## Zn3S2Se (space group C222), +2.4% uniaxial strain along [010]
PET-MAD-S 1.6+D3(BJ) (machine-learned potential) results
energy relative to the unstrained cell: 3.314 meV/atom
uniaxial stress, positive in tension: 2.424 GPa

## tetragonal Sr<sub>2</sub>TiMnO<sub>6</sub> (space group P4/mmm), on the lattice of Ca2TiMnO6
WC results
net moment: 0.30 μB/atom

## monoclinic Sr<sub>2</sub>Bi<sub>2</sub>O<sub>5</sub> (space group P2<sub>1</sub>/c), on the lattice of Ba2Bi2O5
SCAN results
computed band gap: 2.40 eV

## tetragonal ordered SrZr<sub>0.5</sub>Ti<sub>0.5</sub>O<sub>3</sub> (space group P4/mmm)
PBE0 results
computed band gap: 3.99 eV

## trigonal MgZnAsCl (space group P3m1), at 3 GPa
LAK results
remark: doubtful: so small a gap may close between the k-points
computed band gap: 0.08 eV

## Cd2SSe (space group P3m1), -4.5% biaxial strain in the (0001) plane
MACE-MPA-0 (machine-learned potential) results
remark: without LO-TO splitting
top optical phonon: 260 cm-1

## WSSe (space group P-6m2), +2% biaxial strain in the (0001) plane
DFT (r2SCAN) results
mean electron mass: 0.42 m_e

## orthorhombic InGaAsBi (space group Pmm2), on the lattice of InGaAsSb
PET-OMat-S (machine-learned potential) results
remark: without LO-TO splitting
top optical phonon: 213 cm-1

## PtPdBr8 (space group Imm2)
RPBE results
lowest optical phonon at the zone centre (negative if imaginary): 13.86 cm⁻¹

## Ba2Zr2Ti3O12 (space group R-3)
DFT-PBEsol results
energy of formation: -3.23 eV/atom

## cubic CuCo<sub>2</sub>O<sub>4</sub> (space group Fd-3m)
DFT-PBEsol results
density: 6.353 g/cm³
mean distance to the nearest neighbour: 1.898 Å
lattice constant a: 8.006 Å
mean distance from the Co site to its 6 nearest neighbours: 1.892 Å
measured: a = 8.055 Å (cubic)

## rhombohedral Sr<sub>4</sub>GeSeTe<sub>4</sub> (space group R3m)
rSCAN results
remark: doubtful: it includes the strain energy of another functional's geometry
energy of formation: -1.59 eV/atom